DFT results

With r²SCAN+rVV10, we obtain for inverse perovskite La3InN a magnetic moment of 0.00 μB/atom.